Computed values

We ran r2SCAN+rVV10 on BiCu3O2(SeO3)2I (Pmmn) and found that its hole mass (along a) is 0.75 m_e, its hole mass (along b) is 2.2 m_e and its hole mass (along c) is 5.2 m_e.
When V$_4$OF$_{11}$ (P1, triclinic) is calculated with r2SCAN+U, the hole mass (at 20° from [1−10]) is 5.2 m_e and the hole mass (at 17° from [110]) is 6.8 m_e.
We ran r2SCAN on FrSmO2 (R-3m) and found that its hole mass (in the ab plane) is 2.4 m_e and its hole mass (along c) is 0.96 m_e.
When C$_{14}$H$_{14}$F$_6$N$_2$O$_6$S$_2$ (P$\bar{1}$, triclinic) is calculated with r2SCAN+rVV10, the hole mass (at 11° from b) is 6.3 m_e, the hole mass (at 18° from the normal to the ab plane) is 11 m_e and the hole mass (at 15° from the normal to the bc plane) is 24 m_e.
We ran r2SCAN on magnesium cadmium zinc oxide (Mg$_{30}$CdZnO$_{32}$) (P4/mmm, tetragonal) and found that its hole mass (in the ab plane) is 1.8 m_e.
When gadolinium actinium vanadium oxide (Gd$_3$AcV$_4$O$_{16}$) (C222, orthorhombic) is calculated with r2SCAN, the hole mass (along b) is 3.0 m_e, the hole mass (along c) is 3.5 m_e and the hole mass (along a) is 6.3 m_e.
When lithium manganese bromide (Li$_5$MnBr$_8$) (Cmmm, orthorhombic) is calculated with r2SCAN+U, the hole mass (along b) is 9.4 m_e, the hole mass (along c) is 12 m_e and the hole mass (along a) is 19 m_e.
When magnesium chromium oxide (Mg$_2$Cr$_3$O$_8$) (P$\bar{1}$, triclinic) is calculated with r2SCAN+U, the hole mass (at 14° from c) is 1.5 m_e, the hole mass (at 4° from the normal to the ac plane) is 4.2 m_e and the hole mass (at 15° from a) is 11 m_e.
When CsCeScS5 (Cmcm) is calculated with r2SCAN+rVV10, the hole mass (along c) is 0.78 m_e, the hole mass (along a) is 2.2 m_e and the hole mass (along b) is 3.8 m_e.
We ran r2SCAN+rVV10 on Au$_2$SbS$_2$ (C2/m, monoclinic) and found that its hole mass (at 15° from [10−1]) is 0.52 m_e, its hole mass (along b) is 0.91 m_e and its hole mass (at 2° from [101]) is 1.9 m_e.
We ran r2SCAN+rVV10 on EuYbI4 (P2/m, No. 10) and found that its hole mass (along b) is 29 m_e.
When RbAg2Cl3 (Immm) is calculated with r2SCAN+rVV10, the hole mass (along b) is 0.43 m_e, the hole mass (along a) is 5.8 m_e and the hole mass (along c) is 32 m_e.
When scandium tungsten rhenium oxide (ScWReO$_8$) (P3m1, trigonal) is calculated with r2SCAN+rVV10, the hole mass (in the ab plane) is 4.7 m_e and the hole mass (along c) is 9.0 m_e.
When Ti$_2$O(PO$_4$)$_2$·2H$_2$O (P$\bar{1}$, triclinic) is calculated with r2SCAN, the hole mass (at 15° from [1−11]) is 2.1 m_e, the hole mass (at 27° from [11−1]) is 3.6 m_e and the hole mass (at 10° from [011]) is 9.8 m_e.
We ran r2SCAN+U on alpha-BFO and found that its hole mass (in the ab plane) is 1.4 m_e and its hole mass (along c) is 3.4 m_e.
When C$_{10}$H$_8$N$_8$ (P$\bar{1}$, triclinic) is calculated with r2SCAN+rVV10, the hole mass (at 19° from the normal to the ab plane) is 1.9 m_e, the hole mass (at 19° from [1−10]) is 3.6 m_e and the hole mass (at 13° from [110]) is 13 m_e.
When BaCu(CO3)2 (P-1) is calculated with r2SCAN, the hole mass (at 5° from a) is 1.6 m_e, the hole mass (at 13° from the normal to the ab plane) is 6.1 m_e and the hole mass (at 3° from the normal to the ac plane) is 20 m_e.
When thallium bismuth scandium sulfide (Tl$_2$BiScS$_4$) (P2/m, monoclinic) is calculated with r2SCAN+rVV10, the hole mass (normal to the ab plane) is 0.29 m_e, the hole mass (along a) is 0.71 m_e and the hole mass (along b) is 0.82 m_e.
We ran r2SCAN+U+rVV10 on bismuth iron chloride (BiFe$_2$Cl$_8$) (C2/m, monoclinic) and found that its hole mass (at 4° from c) is 2.8 m_e and its hole mass (at 4° from the normal to the bc plane) is 44 m_e.
When Cs3ReCl2F6 (C2/m) is calculated with r2SCAN, the hole mass (at 2° from the normal to the ab plane) is 17 m_e.
We ran r2SCAN on sodium magnesium aluminum sulfide (NaMg$_2$AlS$_4$) (I$\bar{4}$2m, tetragonal) and found that its hole mass (in the ab plane) is 2.9 m_e and its hole mass (along c) is 3.7 m_e.
When Mn5Sn(PO4)6 (P1) is calculated with r2SCAN+U, the hole mass (at 5° from [1−1−1]) is 2.0 m_e, the hole mass (at 6° from [1−11]) is 3.3 m_e and the hole mass (at 6° from [11−1]) is 4.0 m_e.
When Rb$_2$SiBrCl$_5$ (I4mm, tetragonal) is calculated with r2SCAN+rVV10, the hole mass (in the ab plane) is 2.5 m_e and the hole mass (along c) is 1.0 m_e.
We ran r2SCAN+rVV10 on silver bismuth fluoride (AgBi$_2$F$_{12}$) (P$\bar{1}$, triclinic) and found that its hole mass (at 34° from the normal to the bc plane) is 4.8 m_e.
We ran r2SCAN+rVV10 on LaAsTe (Pnma, orthorhombic) and found that its hole mass (along a) is 0.27 m_e, its hole mass (along b) is 0.34 m_e and its hole mass (along c) is 1.4 m_e.
When bismuth diselenide (BiSe$_2$) (C2/m, monoclinic) is calculated with r2SCAN+rVV10, the hole mass (along b) is 0.28 m_e, the hole mass (at 10° from [10−1]) is 1.0 m_e and the hole mass (at 28° from the normal to the ab plane) is 2.2 m_e.
When yttrium vanadium oxide (Y$_2$V$_2$O$_7$) (P$\bar{1}$, triclinic) is calculated with r2SCAN+U, the hole mass (along [10−1]) is 3.1 m_e, the hole mass (at 4° from b) is 8.0 m_e and the hole mass (at 25° from [101]) is 42 m_e.
When copper indium gallium sulfide (Cu$_2$InGaS$_4$) (I$\bar{4}$, tetragonal) is calculated with r2SCAN, the hole mass (in the ab plane) is 1.1 m_e and the hole mass (along c) is 0.98 m_e.
When In4SeS5 (Pmmn) is calculated with r2SCAN+rVV10, the hole mass (along b) is 0.41 m_e, the hole mass (along c) is 2.5 m_e and the hole mass (along a) is 5.2 m_e.
When double perovskite La$_2$CoFeO$_6$ (R$\bar{3}$, rhombohedral) is calculated with r2SCAN+U, the hole mass (in the ab plane) is 1.0 m_e and the hole mass (along c) is 1.0 m_e.
We ran r2SCAN+rVV10 on thallium gallium protactinium chloride (Tl$_2$GaPaCl$_8$) (P2/m, monoclinic) and found that its hole mass (along b) is 1.6 m_e, its hole mass (at 9° from [101]) is 2.2 m_e and its hole mass (at 21° from [10−1]) is 17 m_e.
When KVO$_2$(IO$_3$)$_2$·H$_2$O (P2$_1$2$_1$2$_1$, orthorhombic) is calculated with r2SCAN, the hole mass (along a) is 5.6 m_e, the hole mass (along b) is 22 m_e and the hole mass (along c) is 44 m_e.